DFT results

* La6BiPSe4 (space group C2/m): DFT (PBEsol) formation energy -1.79 eV/atom
* Ti-Cu-Al compound TiCuAl4 (space group Amm2, orthorhombic): rMS-RPBEl formation energy -0.28 eV/atom
* SnZnTe2 (tin zinc telluride) (space group R3m, rhombohedral): rev-vdW-DF2 formation energy -0.25 eV/atom
* CsIn3Br4 (cesium indium bromide) (space group Cmmm, orthorhombic): MACE-MPA-0 (machine-learned potential) formation energy -1.06 eV/atom
* MgZn3Te4 (magnesium zinc telluride) (space group Amm2, orthorhombic): PET-OMat-S (machine-learned potential) formation energy -0.56 eV/atom
* Sr-In-Sn compound SrInSn (space group P6_3mc, hexagonal): HSE06 hybrid DFT formation energy -0.44 eV/atom
* Ni-Al compound Ni7Al (space group I4/mmm, tetragonal): BLYP (remark: doubtful: it includes the strain energy of another functional's geometry) formation energy -0.17 eV/atom
* PdNiSi2 (palladium nickel silicide) (space group Cm, monoclinic): optB88-vdW (remark: doubtful: it includes the strain energy of another functional's geometry) formation energy -0.20 eV/atom
* Ni2PtMn (space group P4/mmm): r2SCAN meta-GGA formation energy -0.36 eV/atom
* CsCuS (cesium copper sulfide) (space group Cmcm, orthorhombic): MACE-MPA-0 (machine-learned potential) formation energy -0.77 eV/atom
* Sc2Zr2O7 (space group Fd-3m): DFT (PBEsol) formation energy -3.32 eV/atom
* PbSi3Ge4 (space group R3m): PET-MAD-S 1.6 (machine-learned potential) formation energy 0.14 eV/atom
* BaCa2PBi (space group P4mm, tetragonal): PET-MAD-S 1.6 (machine-learned potential) formation energy -1.18 eV/atom
* Mo3NbCN3 (space group P3m1, trigonal): AM05 (remark: doubtful: it includes the strain energy of another functional's geometry) formation energy -0.63 eV/atom
* YAu2Ge2 (yttrium gold germanide) (space group I4/mmm, tetragonal): optB88-vdW formation energy -0.41 eV/atom
* Ga2TeS (space group R3m, rhombohedral): HSE06+D3(BJ) formation energy -0.53 eV/atom
* ZrRu2N3 (zirconium ruthenium nitride) (space group P4/mmm, tetragonal): r2SCAN+rVV10 formation energy -0.29 eV/atom
* Ti2W2C3 (space group Imm2): DFT (PBEsol) formation energy -0.51 eV/atom
* CdSnS3 (cadmium tin sulfide) (space group R-3, rhombohedral): DFT-LDA (remark: doubtful: it includes the strain energy of another functional's geometry) formation energy -0.54 eV/atom
* Mn5Fe3N2 (space group I4/mmm): HSE06 hybrid DFT formation energy -0.10 eV/atom
* YZr3 (space group Pmm2): DFT (PBEsol) formation energy 0.06 eV/atom
* BaCu2AlS4 (space group I-42m): PET-OMAD-S (machine-learned potential) formation energy -0.97 eV/atom
* In4AsPBi2 (space group I-4): PET-MAD-S 1.6+D3(BJ) (machine-learned potential) formation energy -0.18 eV/atom
* Al2ZnSe3Te (space group P1, triclinic): r2SCAN meta-GGA formation energy -0.87 eV/atom
* NbCu (space group Cmcm): MACE-MPA-0 (machine-learned potential) formation energy 0.05 eV/atom
* GaSb3N3As (space group P3m1): BEEF-vdW formation energy 0.38 eV/atom
* BaLaGa2Ge2 (space group P-3m1): PET-OMat-S (machine-learned potential) formation energy -0.65 eV/atom
* Nb2B (niobium boride) (space group R-3m, rhombohedral): DFT-LDA formation energy -0.26 eV/atom
* AlGa7As7Sb (space group R3m, rhombohedral): r2SCAN meta-GGA formation energy -0.43 eV/atom
* CsNaMg2Sb2 (space group P-3m1): SevenNet-l3i5 (machine-learned potential) formation energy -0.49 eV/atom
* Ta3ZrTi2N6 (tantalum zirconium titanium nitride) (space group P4/mmm, tetragonal): r2SCAN meta-GGA formation energy -1.47 eV/atom
* MgHfO3 (space group R3c): MACE-MPA-0 (machine-learned potential) formation energy -3.34 eV/atom